DFT results

HSE gives AlGeTe3 (space group R-3) a calculated E_g^dir of 1.83 eV and a calculated band gap in the presence of spin-orbit coupling of 1.48 eV.